DFT results

Calculations on a Si vacancy with added 2 H near the interface of SiO2 on the polar faces of 4H-SiC (0.7 Å into the 4H-SiC from interface 1, the Si face, (0001), of 4H-SiC against SiO2) with HSE06 (remark: one site in one model; the passivant doesn't stay bonded at the defect; the defect moves or rebonds away from this site; includes a wider rearrangement of the stack; its depth differs with its charge; a broken-symmetry spin state; this method missed its lab check) yield an ε(+4/0) − E_VBM, 4H-SiC of 0.19 eV.